Relaxed structures from a DFT study of interstitial B at the 90° Shockley partial in C (Fd-3m)

They can include metastable forms and reference structures, such as a clean host or a free molecule. Learned potentials proposed many of the starting structures, and made any amorphous part.

The host after the guest has left (C576), relaxed in r2SCAN:
576
Lattice="12.3639 -12.4029 0.0097 13.8274 12.4029 -0.0127 0 0 10.0687" pbc="T T T"
C 12.925 -10.567 0.016
C 14.336 -10.04 0.018
C 14.277 -8.498 0.013
C 11.374 -7.979 0.007
C 15.698 -7.972 0.011
C 15.68 -6.451 0.011
C 11.346 -6.43 0.007
C 17.116 -5.953 0.007
C 12.8 -5.924 0.009
C 12.816 -4.38 0.008
C 17.12 -4.446 0.014
C 18.556 -3.977 0.029
C 14.277 -3.882 0.008
C 9.9 -3.835 0.004
C 18.558 -2.475 0.047
C 22.783 -2.373 0.027
C 9.961 -2.283 0.008
C 14.343 -2.338 0.005
C 15.807 -1.856 0
C 2.354 -1.814 0.017
C 11.478 -1.788 0.007
C 2.192 -0.248 0.035
C 11.633 -0.243 0.018
C 0.704 0.267 0.019
C 4.98 0.314 0.048
C 13.12 0.258 0.003
C 13.263 1.804 0.005
C 4.835 1.888 0.009
C 9.002 1.929 0.021
C 14.758 2.308 -0.001
C 10.437 2.377 0.009
C 10.49 3.903 0.009
C 14.828 3.855 0
C 7.633 4.439 -0.005
C 11.937 4.398 0.006
C 16.315 4.357 -0.003
C 7.636 5.941 0.006
C 11.954 5.932 0.008
C 16.324 5.918 -0.002
C 9.076 6.438 0.021
C 13.4 6.443 0.004
C 17.793 6.443 -0.004
C 9.063 7.952 0.042
C 13.376 7.988 0.004
C 17.767 8.01 -0.005
C 10.48 8.489 0.018
C 14.816 8.507 0.001
C 14.748 10.055 0.002
C 11.83 10.563 0.006
C 19.925 -2.004 0.201
C 8.779 0.447 0.175
C 20.456 0.331 0.728
C 7.276 0.456 0.844
C 6.949 1.941 1.142
C 7.664 -3.807 1.231
C 7.674 -2.23 1.203
C 9.265 -1.737 1.25
C 18.046 -0.458 1.202
C 21.887 -0.284 1.17
C 15.3 0.229 1.237
C 15.466 1.772 1.248
C 20.184 1.795 1.169
C 17.012 2.255 1.239
C 21.628 2.351 1.236
C 17.053 3.823 1.249
C 21.552 3.888 1.247
C 5.481 4.448 1.236
C 10.76 -10.57 1.268
C 12.182 -10.045 1.273
C 12.113 -8.499 1.269
C 16.424 -8.478 1.265
C 9.179 -7.981 1.262
C 13.545 -7.984 1.271
C 17.836 -6.454 1.262
C 9.148 -6.424 1.26
C 13.522 -6.446 1.269
C 19.281 -5.971 1.275
C 6.186 -5.93 1.262
C 10.612 -5.91 1.266
C 14.961 -5.941 1.27
C 19.278 -4.478 1.29
C 10.623 -4.356 1.266
C 14.974 -4.414 1.27
C 6.171 -4.342 1.256
C 20.714 -3.975 1.33
C 12.103 -3.857 1.268
C 16.413 -3.934 1.272
C 16.451 -2.412 1.273
C 3.125 -2.322 1.275
C 12.17 -2.312 1.269
C 17.864 -1.986 1.277
C 22.038 -1.862 1.277
C 4.586 -1.762 1.283
C 13.656 -1.813 1.265
C 13.801 -0.268 1.256
C 4.434 -0.201 1.345
C 9.519 -0.189 1.313
C 2.889 0.291 1.306
C 10.978 0.283 1.284
C 24.743 0.261 1.256
C 11.108 1.832 1.271
C 2.713 1.852 1.271
C 12.575 2.329 1.265
C 4.101 2.397 1.262
C 8.331 2.473 1.252
C 12.643 3.872 1.264
C 8.35 3.957 1.263
C 18.549 4.335 1.254
C 9.788 4.426 1.268
C 14.111 4.377 1.259
C 9.799 5.937 1.275
C 14.128 5.925 1.26
C 18.542 5.924 1.255
C 11.233 6.448 1.268
C 15.589 6.438 1.257
C 11.212 7.98 1.27
C 15.563 7.994 1.258
C 12.638 8.502 1.264
C 17.018 8.527 1.256
C 12.574 10.046 1.26
C 13.992 10.572 1.259
C 13.852 12.143 1.259
C 20.666 -2.469 1.38
C 19.467 -0.39 1.401
C 7.373 -0.159 2.318
C 6.208 2.465 2.439
C 12.928 -10.566 2.534
C 14.338 -10.037 2.537
C 9.924 -8.505 2.524
C 14.277 -8.499 2.531
C 11.37 -7.985 2.528
C 15.699 -7.978 2.529
C 6.926 -6.454 2.52
C 15.681 -6.456 2.529
C 11.344 -6.434 2.526
C 17.115 -5.959 2.526
C 8.4 -5.912 2.516
C 12.799 -5.926 2.528
C 17.119 -4.457 2.533
C 12.815 -4.383 2.528
C 8.398 -4.332 2.509
C 18.558 -4.003 2.544
C 14.275 -3.884 2.528
C 5.432 -3.816 2.52
C 9.893 -3.83 2.525
C 22.792 -2.375 2.532
C 9.944 -2.274 2.531
C 14.34 -2.341 2.527
C 5.388 -2.22 2.514
C 15.796 -1.859 2.524
C 2.346 -1.817 2.53
C 11.471 -1.785 2.533
C 7.021 -1.696 2.45
C 15.946 -0.307 2.498
C 24.046 -0.271 2.497
C 2.187 -0.247 2.541
C 11.627 -0.242 2.547
C 17.415 0.134 2.455
C 22.533 0.245 2.468
C 0.71 0.266 2.526
C 13.125 0.259 2.53
C 17.709 1.685 2.489
C 13.268 1.804 2.521
C 22.376 1.81 2.503
C 4.81 1.937 2.529
C 8.971 1.877 2.52
C 19.348 2.146 2.497
C 14.765 2.305 2.511
C 23.82 2.346 2.512
C 10.422 2.354 2.527
C 19.301 3.786 2.507
C 10.482 3.892 2.526
C 14.831 3.853 2.513
C 6.204 3.959 2.478
C 7.634 4.447 2.516
C 11.934 4.391 2.523
C 16.321 4.353 2.508
C 20.78 4.363 2.509
C 7.638 5.944 2.53
C 11.952 5.928 2.524
C 16.329 5.919 2.511
C 9.081 6.433 2.541
C 13.399 6.44 2.52
C 17.802 6.446 2.511
C 13.375 7.985 2.52
C 17.778 8.025 2.511
C 10.484 8.484 2.529
C 14.814 8.505 2.517
C 14.745 10.052 2.516
C 11.831 10.562 2.514
C 18.558 -2.536 2.558
C 8.826 0.318 2.555
C 9.072 7.937 2.559
C 19.955 -2.035 2.694
C 5.029 0.442 2.7
C 19.615 -0.566 2.947
C 6.522 0.45 3.379
C 18.14 -0.5 3.609
C 21.943 -0.31 3.742
C 6.852 1.929 3.674
C 17 2.26 3.75
C 10.751 -10.578 3.786
C 12.177 -10.049 3.791
C 12.111 -8.503 3.788
C 16.423 -8.472 3.792
C 9.167 -8 3.782
C 13.545 -7.985 3.789
C 17.841 -6.452 3.783
C 9.141 -6.435 3.778
C 13.523 -6.445 3.788
C 19.283 -5.964 3.8
C 6.183 -5.937 3.776
C 10.609 -5.917 3.783
C 14.964 -5.938 3.788
C 19.286 -4.468 3.813
C 10.621 -4.361 3.783
C 14.98 -4.409 3.789
C 6.17 -4.348 3.775
C 20.724 -3.98 3.843
C 12.103 -3.86 3.785
C 16.423 -3.924 3.79
C 7.658 -3.81 3.767
C 16.471 -2.403 3.789
C 3.115 -2.331 3.781
C 12.173 -2.315 3.787
C 7.666 -2.227 3.751
C 17.899 -1.97 3.781
C 22.078 -1.89 3.792
C 4.554 -1.763 3.779
C 13.659 -1.813 3.784
C 9.226 -1.738 3.81
C 13.807 -0.267 3.782
C 4.286 -0.194 3.843
C 15.298 0.23 3.764
C 2.839 0.284 3.809
C 10.929 0.29 3.819
C 24.738 0.255 3.764
C 20.152 1.697 3.807
C 11.1 1.833 3.789
C 15.463 1.774 3.765
C 2.708 1.855 3.789
C 12.574 2.327 3.78
C 21.6 2.299 3.777
C 4.101 2.413 3.79
C 8.295 2.392 3.763
C 17.048 3.822 3.759
C 8.332 3.919 3.773
C 12.643 3.872 3.779
C 21.534 3.856 3.772
C 18.545 4.323 3.763
C 5.485 4.445 3.758
C 9.779 4.407 3.785
C 14.112 4.375 3.774
C 9.794 5.926 3.793
C 14.128 5.923 3.776
C 18.541 5.918 3.764
C 11.233 6.439 3.783
C 15.589 6.435 3.772
C 11.215 7.97 3.784
C 15.562 7.99 3.773
C 12.641 8.497 3.779
C 17.014 8.521 3.77
C 12.578 10.042 3.775
C 13.995 10.57 3.774
C 13.857 12.141 3.768
C 20.711 -2.484 3.888
C 9.373 -0.193 3.859
C 20.492 0.154 3.949
C 6.429 -0.18 4.833
C 9.916 -8.516 5.043
C 14.279 -8.496 5.049
C 11.366 -7.989 5.045
C 15.702 -7.967 5.047
C 6.923 -6.458 5.037
C 11.341 -6.437 5.043
C 15.687 -6.443 5.047
C 8.396 -5.921 5.033
C 12.798 -5.926 5.045
C 17.127 -5.94 5.043
C 12.816 -4.381 5.045
C 8.401 -4.344 5.025
C 14.281 -3.879 5.045
C 5.4 -3.847 5.033
C 9.897 -3.839 5.039
C 22.814 -2.414 5.049
C 5.339 -2.292 5.027
C 9.96 -2.285 5.043
C 14.349 -2.335 5.043
C 11.477 -1.789 5.042
C 15.82 -1.846 5.038
C 6.795 -1.723 4.962
C 15.999 -0.303 5.001
C 24.078 -0.281 5.021
C 17.558 0.172 4.959
C 22.629 0.197 4.988
C 13.122 0.259 5.037
C 17.716 1.722 4.992
C 13.266 1.804 5.036
C 22.374 1.769 5.034
C 4.835 1.888 5.044
C 19.271 2.216 5.032
C 14.762 2.307 5.028
C 23.813 2.336 5.036
C 6.21 2.445 4.971
C 10.437 2.377 5.044
C 19.279 3.806 5.025
C 6.2 3.949 5.006
C 10.491 3.903 5.044
C 14.829 3.853 5.03
C 7.634 4.438 5.031
C 11.938 4.398 5.04
C 16.316 4.352 5.024
C 20.763 4.355 5.025
C 7.638 5.939 5.044
C 11.955 5.932 5.042
C 16.325 5.915 5.028
C 13.4 6.442 5.037
C 17.794 6.437 5.026
C 13.377 7.985 5.038
C 17.767 8.007 5.026
C 10.494 8.467 5.045
C 14.816 8.505 5.034
C 14.748 10.053 5.036
C 11.844 10.549 5.034
C 12.925 -10.568 5.053
C 14.337 -10.039 5.054
C 17.14 -4.423 5.05
C 18.587 -3.94 5.067
C 18.62 -2.414 5.076
C 2.353 -1.815 5.052
C 2.192 -0.248 5.071
C 11.633 -0.244 5.052
C 0.703 0.265 5.056
C 4.98 0.314 5.083
C 9.003 1.928 5.055
C 9.08 6.431 5.06
C 9.072 7.939 5.079
C 20.062 -1.944 5.17
C 8.779 0.447 5.209
C 20.395 -0.461 5.445
C 7.276 0.456 5.879
C 21.882 -0.438 6.134
C 7.673 -2.23 6.236
C 6.95 1.941 6.176
C 10.751 -10.581 6.303
C 12.177 -10.049 6.307
C 12.111 -8.503 6.303
C 16.426 -8.476 6.299
C 9.153 -8.018 6.297
C 13.546 -7.983 6.305
C 9.132 -6.442 6.294
C 13.525 -6.442 6.303
C 17.841 -6.447 6.296
C 19.284 -5.963 6.31
C 6.182 -5.932 6.294
C 10.605 -5.921 6.3
C 14.969 -5.931 6.303
C 19.286 -4.464 6.326
C 10.618 -4.362 6.3
C 14.988 -4.397 6.303
C 6.169 -4.343 6.288
C 12.101 -3.86 6.302
C 16.439 -3.903 6.305
C 7.662 -3.809 6.265
C 16.498 -2.366 6.302
C 3.124 -2.323 6.309
C 12.17 -2.313 6.303
C 17.949 -1.891 6.315
C 22.102 -1.934 6.313
C 4.585 -1.762 6.317
C 13.659 -1.811 6.299
C 9.264 -1.737 6.284
C 13.802 -0.266 6.289
C 18.101 -0.331 6.274
C 9.52 -0.189 6.347
C 15.302 0.234 6.272
C 2.889 0.29 6.341
C 10.978 0.284 6.318
C 24.727 0.251 6.291
C 19.913 1.7 6.341
C 11.109 1.832 6.305
C 15.461 1.778 6.282
C 2.714 1.852 6.305
C 21.543 2.23 6.29
C 12.576 2.33 6.299
C 16.992 2.267 6.277
C 4.102 2.399 6.296
C 8.331 2.473 6.287
C 17.043 3.828 6.282
C 21.5 3.829 6.283
C 12.644 3.873 6.298
C 8.35 3.957 6.299
C 18.537 4.34 6.287
C 9.788 4.426 6.305
C 14.112 4.377 6.293
C 5.483 4.452 6.27
C 9.799 5.937 6.314
C 14.128 5.924 6.294
C 18.537 5.925 6.284
C 11.234 6.446 6.306
C 15.589 6.437 6.29
C 11.215 7.975 6.309
C 15.563 7.993 6.292
C 12.64 8.498 6.301
C 17.018 8.526 6.289
C 12.576 10.039 6.297
C 13.991 10.569 6.296
C 13.845 12.139 6.295
C 20.712 -3.966 6.369
C 20.705 -2.465 6.414
C 4.434 -0.202 6.379
C 19.55 0.161 6.51
C 7.373 -0.159 7.352
C 8.396 -5.913 7.548
C 8.397 -4.332 7.541
C 5.387 -2.219 7.548
C 7.021 -1.696 7.484
C 15.946 -0.292 7.537
C 24.02 -0.284 7.532
C 17.406 0.176 7.511
C 22.469 0.216 7.502
C 22.346 1.78 7.527
C 14.762 2.308 7.549
C 23.806 2.332 7.538
C 6.208 2.465 7.473
C 14.828 3.856 7.55
C 6.204 3.96 7.511
C 7.635 4.45 7.549
C 16.315 4.358 7.546
C 20.765 4.366 7.542
C 16.326 5.922 7.547
C 17.799 6.452 7.544
C 17.777 8.027 7.544
C 12.928 -10.567 7.565
C 14.339 -10.037 7.569
C 9.914 -8.516 7.554
C 14.279 -8.497 7.563
C 11.366 -7.99 7.558
C 15.702 -7.974 7.561
C 6.923 -6.452 7.55
C 11.342 -6.437 7.558
C 15.685 -6.449 7.561
C 12.799 -5.926 7.56
C 17.121 -5.947 7.558
C 12.817 -4.381 7.559
C 17.131 -4.437 7.564
C 18.57 -3.969 7.574
C 14.28 -3.879 7.559
C 5.431 -3.815 7.553
C 9.892 -3.831 7.558
C 18.584 -2.482 7.588
C 22.797 -2.386 7.587
C 9.944 -2.274 7.564
C 14.347 -2.336 7.556
C 2.345 -1.818 7.565
C 11.471 -1.784 7.566
C 15.809 -1.844 7.553
C 2.185 -0.248 7.575
C 11.626 -0.242 7.58
C 0.706 0.265 7.56
C 8.826 0.318 7.589
C 13.124 0.26 7.564
C 17.672 1.733 7.561
C 13.267 1.805 7.557
C 4.81 1.938 7.562
C 8.971 1.877 7.554
C 19.266 2.255 7.581
C 10.422 2.354 7.561
C 19.271 3.829 7.56
C 10.482 3.892 7.561
C 11.934 4.392 7.559
C 7.637 5.948 7.564
C 11.952 5.929 7.561
C 9.077 6.441 7.58
C 13.399 6.441 7.556
C 9.065 7.953 7.602
C 13.375 7.985 7.557
C 10.484 8.482 7.578
C 14.813 8.504 7.552
C 14.744 10.051 7.552
C 11.83 10.557 7.559
C 19.957 -1.929 7.722
C 5.03 0.442 7.734
C 19.625 -0.437 8.05
C 6.522 0.451 8.413
C 18.135 -0.468 8.662
C 6.852 1.929 8.708
C 10.752 -10.576 8.811
C 12.179 -10.049 8.818
C 12.112 -8.501 8.818
C 16.423 -8.472 8.825
C 9.173 -7.986 8.81
C 13.545 -7.984 8.82
C 17.84 -6.45 8.814
C 9.145 -6.427 8.808
C 13.523 -6.444 8.819
C 19.282 -5.959 8.829
C 6.183 -5.927 8.81
C 10.611 -5.912 8.814
C 14.964 -5.937 8.819
C 19.278 -4.459 8.844
C 10.623 -4.359 8.815
C 14.98 -4.407 8.819
C 6.17 -4.344 8.808
C 12.104 -3.858 8.817
C 16.423 -3.922 8.819
C 7.659 -3.808 8.8
C 16.471 -2.396 8.816
C 3.115 -2.331 8.816
C 12.174 -2.314 8.818
C 7.666 -2.226 8.785
C 17.898 -1.958 8.813
C 4.554 -1.763 8.813
C 13.66 -1.812 8.815
C 9.226 -1.737 8.843
C 13.804 -0.265 8.816
C 21.909 -0.278 8.827
C 15.291 0.234 8.802
C 2.839 0.284 8.842
C 24.726 0.257 8.796
C 11.1 1.832 8.824
C 15.456 1.78 8.812
C 20.149 1.794 8.826
C 2.708 1.855 8.822
C 12.573 2.328 8.816
C 16.987 2.276 8.809
C 21.609 2.338 8.797
C 4.101 2.413 8.823
C 8.295 2.392 8.796
C 17.041 3.837 8.808
C 8.332 3.92 8.807
C 12.642 3.872 8.815
C 21.544 3.882 8.797
C 5.485 4.446 8.79
C 9.778 4.409 8.819
C 14.111 4.377 8.811
C 18.536 4.363 8.806
C 9.792 5.93 8.829
C 14.127 5.924 8.812
C 18.535 5.935 8.803
C 11.23 6.443 8.823
C 15.587 6.437 8.808
C 11.21 7.977 8.827
C 15.561 7.991 8.808
C 12.637 8.5 8.818
C 17.013 8.522 8.805
C 12.573 10.046 8.816
C 13.993 10.572 8.811
C 13.851 12.141 8.8
C 20.703 -3.945 8.884
C 20.664 -2.415 8.944
C 22.046 -1.857 8.855
C 4.286 -0.194 8.876
C 9.374 -0.193 8.893
C 10.929 0.29 8.853
C 20.482 0.28 9.079
C 6.429 -0.179 9.867
C 6.796 -1.723 9.997
C 15.989 -0.306 10.034
C 17.553 0.155 9.989
C 22.64 0.246 10.042
C 17.737 1.719 10.045
C 19.335 2.292 10.046
C 6.209 2.445 10.005
C 6.199 3.949 10.039
C 9.932 -8.496 10.072
C 6.93 -6.442 10.069
C 8.404 -5.908 10.065
C 8.404 -4.338 10.058
C 5.401 -3.845 10.069
C 5.34 -2.291 10.061
C 24.078 -0.267 10.063
C 22.415 1.828 10.053
C 23.836 2.359 10.057
C 19.289 3.845 10.056
C 20.782 4.39 10.057
